First-principles data

When Bi2O2S in Pnnm is calculated with r²SCAN, the heat of formation is -1.05 eV/atom.